(010) ZnCd$_3$S$_3$Se surface [Cm], 4.1 Å thick film; GGA-PBEsol; theoretical smallest direct gap 2.428 eV
Zn$_2$Mg$_2$Se$_3$Te [Cm]; GGA-PBEsol; theoretical smallest direct gap 1.429 eV